We ran r2SCAN+rVV10 on C4H12CuN2O6 (C2/c, no. 15) and found that its electron effective mass for density of states calculations is 22 mₑ, its effective density of states in the conduction band at room temperature is 2.5e+21 cm^-3, its energy distance to the next-lowest conduction band with the same spin orientation is 0.00 eV, its effective hole mass is 41 mₑ, its density-of-states mass md* for holes is 13 mₑ and its effective density of states at the valence band edge at room temperature is 1.2e+21 cm^-3. We ran r2SCAN on IrP3O9 (P-1, no. 2) and found that its electron effective mass for density of states calculations is 3.0 mₑ, its effective density of states in the conduction band at room temperature is 1.3e+20 cm^-3, its energy offset of the second conduction band from the first is 0.11 eV, its effective hole mass is 4.8 mₑ, its density-of-states mass md* for holes is 12 mₑ and its effective density of states at the valence band edge at room temperature is 1e+21 cm^-3. We ran r2SCAN on Na5Tb4Si4O16F (I-4, no. 82) and found that its electron effective mass for density of states calculations is 0.51 mₑ, its effective density of states in the conduction band at room temperature is 9.1e+18 cm^-3, its energy offset of the second conduction band from the first is 1.03 eV, its effective hole mass is 9.5 mₑ, its density-of-states mass md* for holes is 12 mₑ and its effective density of states at the valence band edge at room temperature is 1e+21 cm^-3. We ran r2SCAN+rVV10 on CuPdBr6 (C2/m, no. 12) and found that its electron effective mass for density of states calculations is 6.4 mₑ, its effective density of states in the conduction band at room temperature is 4.1e+20 cm^-3, its energy distance to the next-lowest conduction band with the same spin orientation is 0.00 eV, its effective hole mass is 3.9 mₑ, its density-of-states mass md* for holes is 6.7 mₑ and its effective density of states at the valence band edge at room temperature is 4.4e+20 cm^-3.